Computed values

- reaction RuH(CO)(g) → Ru(CO)(g) + H(g): B2GP-PLYP-D3(BJ)//ωB97X-D3(BJ) (remark: not checked against measurements) BDE at 0 K 2.73 eV
- clean RuAl(110) slab, N atom (bonded to 2 C and Si, and to Ru of the surface; one of 2 alike) of intact adsorbed SiMe2(NMe2)2, coverage 1.00 per nm²: PBEsol ΔSCF on r2SCAN+rVV10 geometries (remark: its lab check passed, but had no case like this; the hole is probably overscreened in this small cell) N 1s XPS peak position on a Fermi-referenced binding-energy scale calibrated with one measured line 399.76 eV
- polar orthorhombic (Pca21) Hf0.5Zr0.5O2 with Si on 9.38% of the cation sites, stress-free, one quasi-random Zr15Hf14Si3O64 cell: DFT (LDA) (remark: not checked against measurements) theoretical band gap (counting any defect levels) 3.81 eV
- amorphous InGaZnO4 of low density (5.24 g/cm³), O atom (bonded to 1 In and 2 Ga at 1.81 to 2.64 Å), defect-free, quenched sample 4: HSE06 on r2SCAN geometries (remark: such values missed their lab check; a learned potential made the glass) ¹⁷O quadrupole coupling constant (C_Q) 4.51 MHz
- Ga vacancy near the interface of Al2O3 on GaN(0001), 6.1 Å into the GaN from interface 1, the Ga face, (0001), of GaN against Al2O3, at a site bonded to 4 N: HISS (remark: one site in one model; a metastable level in HSE06; a broken-symmetry spin state; the same calculation in HSE06 missed its lab check) energy of the +1/0 transition level relative to the valence-band edge of GaN 1.44 eV
- bare GaN(112̄0), reaction Al (adatom) + Ga (top layer) → Al (top layer) + Ga (adatom) (incorporation of an adatom), 1.14 nm² cell: r2SCAN+rVV10 (remark: includes a rearrangement of the surface) average Al-surface bond length for an adsorbed Al atom 2.58 Å, average Al–host bond length for Al in the top layer 1.81 Å
- *CH₃ → *CH₂ + *H on t-MoSi₂(112) (tetragonal phase, Si-terminated): r2SCAN+rVV10//rev-vdW-DF2 (remark: not checked against measurements) reaction energy for separately adsorbed reactants and products 0.42 eV
- gaseous InBr3(OMe2), name: tribromo(dimethyl ether)indium: ωB97X-D3(BJ) maximum Br-In-O angle 99 deg
- the gas-phase dissociative ionization e⁻ + IrOBr2 → IrOBr + Br⁺ + 2 e⁻: PBE0-D3(BJ)//ωB97X-D3(BJ) (remark: not checked against measurements; includes a large, rough spin-orbit shift) thermochemical threshold Eth(0 K) 14.55 eV
- 4H-silicon carbide in P6₃mc, P dopant on a C site paired with a C monovacancy, 4H polytype, charge +2, spin 1/2, on the quasi-cubic site of C and the quasi-cubic site of C, about C1 symmetry, nucleus: Si with 2 C at 1.87 Å, 1 P at 2.21 Å and 1 Si at 2.63 Å, 3.23 Å from the atom with the most spin: r2SCAN on HSE06 geometries (remark: the isotropic part lacks core polarization) ²⁹Si a_iso -173 MHz, anisotropic HF interaction constant b for ²⁹Si (defined by A∥ = a + 2b) -15.8 MHz
- electron-induced cleavage of a free Al(NH₂)₂ molecule into neutral Al(NH₂), the NH₂⁺ fragment ion and 2 outgoing electrons: ωB97M-V//ωB97X-D3(BJ) (remark: not checked against measurements) thermochemical threshold Eth(0 K) 13.57 eV
- gas-phase reaction Ge(hmds)2 + NH3 → Ge(NH2)(hmds) + SiMe3(NHSiMe3), hmds: bis(trimethylsilyl)amido: transition-state theory on PBE0-D3(BJ) (remark: not checked against measurements; the barrier from the reactants' complex may be much higher) log10 of the pseudo-first-order rate coefficient (s⁻¹) at 200 °C under 100 Pa of the co-reactant -0.8, log10 of the pseudo-first-order rate coefficient (s⁻¹) at 300 °C under 100 Pa of the co-reactant -0.3, log10 of the pseudo-first-order rate coefficient (s⁻¹) at 400 °C under 100 Pa of the co-reactant 0.0
- Si-terminated CoSi₂(111)/Ti(0001) coincidence interface containing interstitial O, one solute atom per 0.86 nm², matched at 7:12 surface cells, rotated by 10.9°, Ti strained by -2.2% and -2.2%: RPBE (remark: the same calculation in r2SCAN missed its lab check; an idealized interface, with no sites tried inside the Ti; the partner has distorted; the fracture surfaces are metastable; the interface was relaxed in a higher electronic state; the conductor would break within itself first) Rice-Wang change in cleavage work per impurity atom (negative when embrittling), impurity left on the Ti side of the cleaved interface -0.62 eV
- amorphous phase of In-Ga-Zn-O with 1:4:1 cation stoichiometry, O atom (bonded to 2 Ga and 1 Zn; 3.52 Å from the defect) at interstitial H (charge -1; as H on metal; nearest metals Ga at 1.6 Å, Ga at 1.7 Å, Ga at 2.9 Å, Ga at 3.1 Å and Ga at 3.2 Å): DFT-r2SCAN (remark: not checked against measurements; a learned potential made the glass; usually not the lowest form at this charge; without the cell's charged background, about 0.2 eV higher per unit of positive charge; with the core hole its sign may differ) initial-state oxygen 1s core-electron binding energy minus its mean value in the film without defects -0.28 eV, initial-state oxygen 1s core-electron binding energy minus that of the same atom without the defect -1.03 eV
- SiF(CH₃)₃* → Si(CH₃)₃* + F* on W(110): optB88-vdW//rev-vdW-DF2 (remark: the same calculation in rev-vdW-DF2 missed its lab check) activation energy from the adsorbed reactant 0.79 eV, transition-state energy relative to the gas-phase reactant 0.15 eV
- the gas-phase reaction GeMe(OH)3 → Ge(OH)3 + Me: a collision-limit estimate on ωB97M-V//PBE0-D3(BJ) (remark: not checked against measurements) upper limit of log10 k∞ (k∞ in s⁻¹) at 200 °C -19.0, upper limit of log10 k∞ (k∞ in s⁻¹) at 300 °C -12.4, upper limit of log10 k∞ (k∞ in s⁻¹) at 400 °C -7.8
- atomic C adlayer on Co(0001), 0.85 nm² cell: r2SCAN+rVV10//rev-vdW-DF2 (remark: not checked against measurements; the surface itself rearranges; lies above a mixture of thinner and denser layers in rev-vdW-DF2; its magnetic state may differ from rev-vdW-DF2's) integral formation energy per adsorbate at 7.1 nm⁻², CH₄(g)/H₂(g) references 2.29 eV, integral formation energy per adsorbate at 9.4 nm⁻², CH₄(g)/H₂(g) references 2.17 eV
- gaseous Mo(CO)2(N2)⁻, doublet, anion of: dicarbonyl(dinitrogen)molybdenum: PBE0-D3(BJ)//ωB97X-D3(BJ) electronic energy of the quartet relative to the doublet 0.40 eV
- CdTe in F-43m, in tension along [110], other stresses relaxed: DFT-r2SCAN lowest phonon frequency at 20% tensile strain (small-supercell wavevectors, translational modes excluded, negative if imaginary) 0.74 THz
- H-terminated Si(001)-(2×1) except at the reaction site, reaction GeH3* → GeH* + H2(g) (elimination from an adsorbed fragment; the group's H leaves with one of its own H atoms) at the two atoms of one dimer (Ge-GeH3 and Ge-H), 2.36 nm² cell: ωB97M-V//r2SCAN+rVV10 with a CCSD(T) cluster correction (remark: not checked against measurements) reaction energy including product desorption 1.44 eV, surface reaction energy excluding product desorption 1.41 eV, desorption energy of the gaseous product 0.02 eV
- wurtzite GaN with Be on 8.33% of the cation sites and O on 8.33% of the anion sites, stress-free, one quasi-random Ga44Be4N44O4 cell, single domain: r2SCAN+rVV10 (remark: not checked against measurements) piezoelectric constant e33 0.95 C m⁻², piezoelectric constant e31 -0.01 C m⁻², piezoelectric constant e15 -0.12 C m⁻², e31,f piezoelectric coefficient of a substrate-clamped film -0.22 C m⁻²
- OH⁻ attack with Si–N bond breaking at the Si(OH)₂-NH site of a Si(OH)₂NH(SiH₂NH) ring cluster representing silicon nitride in aqueous medium, 3 further explicit waters, etchant at 1 mol/L, associative path: LC-ωPBE-D3(BJ)/SMD//B3LYP-D4 (remark: this method missed its lab check; the change with temperature is unreliable; ωB97M-V's Si-N barriers are far below those from measured etch rates) log10(k_Eyring/s⁻¹) per bond at 80 °C with 1 mol/L etchant 4.2
- gas-phase protonolysis TS for WCl₅ + N₂H₄ → W(NH₂NH)Cl₄ + HCl, doublet path, step 2 of 2: ωB97X-D3(BJ) imaginary frequency magnitude 337 cm-1, r_Cl–H (extra reactant–reactant bond) 2.27 Å, Mayer bond order of the additional Cl–H bond between the two reactants 0.14, Hirshfeld fragment charge (first reactant) -0.37 e, spin density summed over the first reactant's atoms 0.96
- O vacancy in amorphous In–Ga–Zn–O with a cation ratio In:Ga:Zn of 1:1:2, 162-atom sample no. 8: HSE06 (relaxed in HSE06) + transition-state theory with r2SCAN prefactors (remark: a learned potential made the glass; not checked against measurements; corrected for the glass's own relaxation) diffusion activation energy of the defect (charge state +2, 100–400 °C) 0.98 eV, base-10 logarithm of the diffusivity prefactor D0 in cm²/s in the +2 charge state, 100–400 °C -2.4